Simulation summary

ordered HgSi₀.₂₅Ge₀.₇₅S (Cm, #8) | HSE06 (remark: doubtful: it includes the strain energy of another functional's geometry) | energy of mixing ΔE_mix (reference states: HgGeS and HgSiS, both in space group Pmn21) 1.527 meV per atom